Simulation summary

reduced-density amorphous InGaZnO₄ (ρ = 5.24 g cm⁻³), In atom (neighbours O at 2.06, 2.07, 2.11 and 2.30 Å; H at 1.79 Å; nearest metal Ga at 3.04 Å; 1.79 Å from the defect) at an O vacancy holding two H (charge +2; as one H on metal and a hydroxyl; the missing O was bonded to 2 In and 2 Zn; nearest metals In at 2.0 Å, In at 2.2 Å, Zn at 2.2 Å, Zn at 2.3 Å and Ga at 3.4 Å)
functional: LAK ΔSCF on r²SCAN geometries
remark: not checked against measurements; a learned potential made the glass; without the cell's charged background, about 0.2 eV higher per unit of positive charge
In 3d BE shift vs. mean In BE of the defect-free film: 0.35 eV

amorphous oxide with a metal composition of In:Ga:Zn = 2:2:1, In atom (with a share of the trapped electrons; neighbours O at 2.14, 2.17 and 2.20 Å; nearest metal Ga at 2.71 Å; 5.78 Å from the defect) at interstitial H (charge -1; as a hydroxyl; nearest metals Zn at 2.5 Å, In at 2.7 Å, Zn at 2.7 Å, In at 3.0 Å and Ga at 3.1 Å)
functional: r²SCAN ΔSCF
remark: not checked against measurements; a learned potential made the glass; metals trap two of the electrons, and in HSE06 such forms are almost never as stable as charge +1; without the cell's charged background, about 0.2 eV higher per unit of positive charge
In 3d BE shift vs. mean In BE of the defect-free film: -0.16 eV

amorphous Al₂O₃/amorphous In₃GaZn₂O₈ heterostructure, In atom (bonded to 5 O at 2.06 to 2.27 Å; 3.3 Å from the defect's centre; 6.6 Å into the amorphous In3GaZn2O8 from the interface) at an O vacancy with added 2 H (charge +2; 6.0 Å into the amorphous In3GaZn2O8 from the interface) in a stack
functional: HSE06 ΔSCF
remark: atoms' shifts narrowly missed their lab check; one small model of the interface; includes a wider rearrangement of the stack; the passivant doesn't stay bonded at the defect
In 3d XPS peak shift toward higher binding energy from the average position inside the amorphous In₃GaZn₂O₈ before the defect is introduced: 0.89 eV

amorphous In-Ga-Zn oxide (In:Ga:Zn = 1:4:1), In atom (neighbours O at 2.02, 2.06, 2.08, 2.20 and 2.56 Å; nearest metal Ga at 3.33 Å), defect-free, quenched sample 1
functional: r²SCAN ΔSCF
remark: not checked against measurements; a learned potential made the glass
In 3d BE shift vs. mean In BE of the defect-free film: 0.12 eV

amorphous In-Ga-Zn oxide (In:Ga:Zn = 10:1:1), In atom (with a share of the trapped electrons; neighbours O at 2.14, 2.16, 2.21 and 2.36 Å; nearest metal In at 2.69 Å; 2.25 Å from the defect) at an O vacancy holding one H (charge -1; as H on metal; the missing O was bonded to 3 In; nearest metals In at 2.1 Å, In at 2.2 Å, In at 2.3 Å, In at 2.6 Å and In at 3.6 Å)
functional: LAK ΔSCF on r²SCAN geometries
remark: not checked against measurements; a learned potential made the glass; it may ionize in a larger cell; metals trap two of the electrons, and in HSE06 such forms are almost never as stable as charge +1; without the cell's charged background, about 0.2 eV higher per unit of positive charge
In 3d BE shift vs. mean In BE of the defect-free film: -0.41 eV

amorphous oxide with a metal composition of In:Ga:Zn = 1:3:2, In atom (with a share of the trapped electrons; neighbours O at 2.27, 2.31, 2.38 and 2.49 Å; nearest metal Ga at 2.88 Å; 3.28 Å from the defect) at an O vacancy holding one H (charge -1; as H on metal; the missing O was bonded to 3 Ga and 1 Zn; nearest metals Ga at 2.0 Å, Ga at 2.2 Å, Ga at 2.4 Å, Zn at 2.4 Å and Ga at 3.0 Å)
functional: HSE06 ΔSCF on r²SCAN geometries
remark: not checked against measurements; a learned potential made the glass; it may ionize in a larger cell; metals trap two of the electrons, and in HSE06 such forms are almost never as stable as charge +1; includes a lasting rearrangement of the glass; without the cell's charged background, about 0.2 eV higher per unit of positive charge
In 3d BE shift vs. mean In BE of the defect-free film: -0.92 eV

amorphous oxide with a metal composition of In:Ga:Zn = 1:1:2, In atom (neighbours O at 2.02, 2.06 and 2.06 Å; H at 1.79 Å; nearest metal Ga at 3.16 Å; 1.79 Å from the defect) at an O vacancy holding two H (charge 0; as two H on metals; the missing O was bonded to 1 In, 1 Ga and 2 Zn; nearest metals In at 1.9 Å, Zn at 2.4 Å, Zn at 2.4 Å, Ga at 2.7 Å and Zn at 3.4 Å)
functional: HSE06 ΔSCF on r²SCAN geometries
remark: not checked against measurements; a learned potential made the glass; includes a lasting rearrangement of the glass
In 3d BE shift vs. mean In BE of the defect-free film: 0.67 eV

non-crystalline In-Ga oxide of metal composition In:Ga = 1:1, In atom (with a share of the trapped electrons; neighbours O at 2.14, 2.16, 2.30, 2.31 and 2.38 Å; nearest metal In at 3.02 Å; 3.11 Å from the defect) at interstitial H (charge -1; as a hydroxyl; nearest metals Ga at 2.4 Å, Ga at 2.4 Å, Ga at 2.6 Å, In at 2.9 Å and In at 3.1 Å)
functional: LAK ΔSCF on r²SCAN geometries
remark: not checked against measurements; a learned potential made the glass; it may ionize in a larger cell; metals trap two of the electrons, and in HSE06 such forms are almost never as stable as charge +1; includes a lasting rearrangement of the glass; without the cell's charged background, about 0.2 eV higher per unit of positive charge
In 3d BE shift vs. mean In BE of the defect-free film: -0.09 eV

amorphous oxide with a metal composition of In:Ga:Zn = 4:2:3, In atom (neighbours O at 2.11, 2.17, 2.19, 2.26 and 2.35 Å; H at 1.83 Å; nearest metal In at 3.03 Å; 1.83 Å from the defect) at an O vacancy holding one H (charge +1; as H on metal; the missing O was bonded to 3 In; nearest metals In at 2.0 Å, In at 2.5 Å, Zn at 2.8 Å, In at 2.9 Å and In at 3.3 Å)
functional: LAK ΔSCF on r²SCAN geometries
remark: not checked against measurements; a learned potential made the glass; without the cell's charged background, about 0.2 eV higher per unit of positive charge
In 3d BE shift vs. mean In BE of the defect-free film: -0.29 eV

amorphous In-Ga-Zn oxide (In:Ga:Zn = 5:1:3), In atom (neighbours O at 2.10, 2.23, 2.24, 2.30 and 2.35 Å; H at 1.85 Å; nearest metal In at 3.12 Å; 1.85 Å from the defect) at an O vacancy holding one H (charge +1; as H on metal; the missing O was bonded to 3 In and 1 Zn; nearest metals In at 2.0 Å, In at 2.4 Å, In at 2.5 Å, Zn at 2.9 Å and In at 3.4 Å)
functional: LAK ΔSCF on r²SCAN geometries
remark: not checked against measurements; a learned potential made the glass; the structure isn't a minimum in HSE06; without the cell's charged background, about 0.2 eV higher per unit of positive charge
In 3d BE shift vs. mean In BE of the defect-free film: -0.04 eV

amorphous oxide with a metal composition of In:Ga:Zn = 1:2:1, In atom (with a share of the trapped electrons; neighbours O at 2.10, 2.16 and 2.35 Å; nearest metal Zn at 2.76 Å; 2.58 Å from the defect) at interstitial H (charge -1; as a hydroxyl; nearest metals Ga at 2.4 Å, Zn at 2.5 Å, Zn at 2.5 Å, In at 2.6 Å and Ga at 2.8 Å)
functional: HSE06 ΔSCF on r²SCAN geometries
remark: not checked against measurements; a learned potential made the glass; metals trap two of the electrons, and in HSE06 such forms are almost never as stable as charge +1; without the cell's charged background, about 0.2 eV higher per unit of positive charge
In 3d BE shift vs. mean In BE of the defect-free film: -0.34 eV

amorphous In-Ga-Zn oxide (In:Ga:Zn = 3:1:2), In atom (with a share of the trapped electrons; neighbours O at 2.10, 2.12, 2.13 and 2.42 Å; nearest metal In at 2.67 Å; 2.7 Å from the defect) at interstitial H (charge -1; as a hydroxyl; nearest metals Zn at 2.5 Å, Ga at 2.6 Å, Zn at 2.6 Å, Zn at 2.6 Å and In at 2.7 Å)
functional: LAK ΔSCF on r²SCAN geometries
remark: not checked against measurements; a learned potential made the glass; it may ionize in a larger cell; metals trap two of the electrons, and in HSE06 such forms are almost never as stable as charge +1; includes a lasting rearrangement of the glass; without the cell's charged background, about 0.2 eV higher per unit of positive charge
In 3d BE shift vs. mean In BE of the defect-free film: -0.14 eV